- Ca₃Rh₂(SeO₃)₆ (space group R3̄c): r2SCAN band gap Eg neglecting spin-orbit coupling (r2SCAN) 2.18 eV
- Tl4TeSe4 (space group C2/m): r2SCAN+rVV10 theoretical band gap 0.00 eV
- MgRh₆Sb₄ (space group P6̄m2): r2SCAN Rh–Sb nearest-neighbor distance 2.55 Å, Mg–Sb nearest-neighbor distance 3.14 Å
- TlCuScCl₆ (space group C2): r2SCAN+U+rVV10 electron occupation of the 3p subshell per chlorine atom 5.5, centre of gravity of the occupied Cl 3p states with respect to the top of the valence band -2.08 eV
- LaPS (space group Pnma): r2SCAN volume-normalized absorption cross section of a small nanosphere in water (400–700 nm) 6.6 μm²/μm³, volume-normalized absorption cross section of a small nanosphere in water (700–1350 nm) 3.2 μm²/μm³
- Sc2ZnB2 (space group Cmmm): r2SCAN plasma frequency ωp 4.89 eV, vF,rms 5.11 ×10⁵ m/s, product of resistivity and mean free path 11.1 ×10⁻¹⁶ Ω m², minimum plasma frequency 4.28 eV, maximum plasma frequency 5.87 eV, resistivity scaling figure of merit ρλ for the best axis 8.04 ×10⁻¹⁶ Ω m²
- K₆ZnS₄ (space group P6₃mc): r2SCAN+rVV10 formation energy relative to the convex hull 0.0 meV per atom, crystal binding energy relative to isolated atoms 3.07 eV/atom, density 2.29 g/cm^3
- Rb2Cr2UO10 (space group P-1): r2SCAN shear modulus μ 9.5 GPa, Young's modulus E 24.3 GPa, Poisson ratio 0.29, density 4.14 g/cm^3, bulk modulus 15.9 GPa, universal anisotropy index A^U 3.2